Sn2Ag2Ba3, (001) slab, ca. 8 Å thick, in the ordered crystal's own setting, outermost Sn sites occupied by Pb
functional: rMS-RPBEl
N(E) within ~0.2 eV of E_F: 0.978 states/eV per atom

Ir2Co, (110) film, about 9 Å thick ({100} on the underlying cubic axes), with Rh for the outermost Co
functional: GGA-PBEsol
N(E) within ~0.2 eV of E_F: 1.277 states/eV per atom
DOS spin polarization near E_F: -3.39 %
max. atomic spin moment m_s: 1.052 μB

(1 0 1)-oriented tetragonal PdPt2Fe3 surface [P4/mmm], 10.4 Å thin film
functional: rev-vdW-DF2
remark: doubtful: it includes the strain energy of another functional's geometry
surface energy σ: 2.4 J m⁻²

monoclinic Ge9Si7 [Cm], indium substitutional on germanium (InGe) (site 8 of 9), site fraction 1/18
functional: EV93
calculated largest spacing between adjacent energy levels near the Fermi level: 0.601 eV
calculated highest occupied to lowest unoccupied eigenvalue gap: 0.000 eV

rhombohedral Ni2PdPt [R-3m]
functional: GAM
calculated band-gap energy: 0.0 eV

orthorhombic Fe4Bi2O9 [Pbam], phosphorus substitutional on oxygen (PO) (site 1 of 4), site fraction 1/18
functional: HSE
remark: not the ground state; doubtful: the run may have ended in a false, metastable or unconverged electronic or spin state
calculated largest spacing between adjacent energy levels near the Fermi level: 1.046 eV
calculated highest occupied to lowest unoccupied eigenvalue gap: 1.046 eV
total spin moment per cell: 35 μB
lab value: undoped Fe4Bi2O9 (Pbam): band gap = 2.1 eV (approximate value)

monoclinic Hg2Zn2BeTe5 [Pm]
functional: r²SCAN
hole effective mass m_h* harmonically averaged over directions: 0.167 m0
median photon energy of the optical transitions: 4.142 eV
ΔE_mix vs. R3m BeZn4Te5 and R3m BeHg4Te5: 7.303 meV/atom

La2BiSbTe2 [P-4m2], W substituting for Bi, 1 in 4
functional: r²SCAN
remark: doubtful: the moment doesn't fit the electron count, so bands are partly filled on this k-mesh
total spin moment per cell: 4.556 μB
max. atomic spin moment m_s: 2.884 μB

monoclinic ZrHfS2Te2 [P2/m]
functional: r2SCAN+rVV10
unit-cell parameter a: 6.548 angstrom
b-axis lattice constant: 3.797 angstrom
c lattice constant: 6.556 angstrom
ρ: 6.043 g/cm^3
mean distance to the closest neighbouring atom: 2.654 angstrom
angle between the a and c axes of the conventional cell: 96.76 °

Sn3Si2 [Imma]
functional: HSE
N(E) within ~0.4 eV of E_F: 0.044 states/eV per atom

InSbSSe2 [P3m1], sheet, 1 layer
functional: LDA
hole effective mass m_h* harmonically averaged over directions: 0.379 m0

tetragonal CuRhTi [I4mm]
functional: TASK
N(E) within ~0.4 eV of E_F: 0.440 states/eV per atom

rhombohedral Y8BTe4Se3 [R-3m]
functional: HSE
N(E) within ~0.4 eV of E_F: 0.293 states/eV per atom

La2Fe2CoPtB4 [C222]
functional: BEEF-vdW
calculated band-gap energy: 0.0 eV

(1 0 0)-oriented monoclinic Ni2PdCoFe2 surface [C2/m], 3.8 Å thin film
functional: r²SCAN
surface energy σ: 2.3 J m⁻²

monoclinic Ga3In4P7 [Cm], neutral gallium vacancy defect (VGa) (site 2 of 3), pure-element reservoirs, 42-atom supercell
functional: r²SCAN
energy of formation: 4.8 eV

(10-10)-oriented trigonal Hf3C2N surface [P-3m1], 5.6 Å thin film
functional: vdW-DF-cx
N(E) within ~0.2 eV of E_F: 0.581 states/eV per atom

triclinic Pt4S3Se3Te2 [P1], arsenic substitutional on tellurium (AsTe) (site 1 of 2), site fraction 1/4
functional: MS-B86bl
N(E) within ~0.4 eV of E_F: 0.286 states/eV per atom

orthorhombic Ga2Ni2Ba [Cmcm], neutral boron at an interstitial site (B_{i}), pure-element reservoirs, 30-atom supercell
functional: HSE
remark: doubtful: it includes the strain energy of another functional's geometry
energy of formation: 0.4 eV

trigonal Ru2PbBaO6 [P3m1]
functional: SG4
N(E) within ~0.4 eV of E_F: 0.576 states/eV per atom

(1 0 0)-oriented tetragonal Pb5Se2Te3 surface [I4/mmm], 4.5 Å thin film
functional: GGA-PBEsol
CBM depth below vacuum: 3.5 eV

triclinic SiAsS [P-1]
functional: revTPSS
conduction-band effective mass: 0.56 m0

triclinic Sn3Ge3Se2Te4 [P1], antimony substitutional on germanium (SbGe) (site 3 of 3), site fraction 1/6
functional: optB88-vdW
remark: doubtful: it includes the strain energy of another functional's geometry
substitution energy: 0.7 eV

2H-MoSe2, hafnium substitutional on molybdenum (HfMo), site fraction 1/8
functional: MS0
remark: doubtful: it includes the strain energy of another functional's geometry
substitution energy: -0.4 eV